Simulation summary

1. AgTe3 in No. 229: r2SCAN+rVV10, from the optical spectrum plasma frequency ω_p of the free electrons 6.81 eV
2. Fe13Si2 in No. 2: r2SCAN, from the optical spectrum plasma frequency ω_p of the free electrons 4.43 eV